DFT results

Calculations on orthorhombic MgZnSiO4 in Imma with MACE-MPA-0 (machine-learned potential) (remark: without LO-TO splitting) yield a top zone-centre optical mode of 775 cm-1. With PBE, we obtain for NbMo in Pm-3m (on the lattice of WMo) (remark: without LO-TO splitting) a top zone-centre optical mode of 271 cm-1. Calculations on fluorite-type CoSi2 in Fm-3m ((001)-plane biaxial strain: +1.6%) with GFN1-xTB (tight binding) (remark: without LO-TO splitting) yield a top zone-centre optical mode of 333 cm-1. With PBE, we obtain for chalcopyrite MgSiP2 (remark: without LO-TO splitting) a top zone-centre optical mode of 465 cm-1.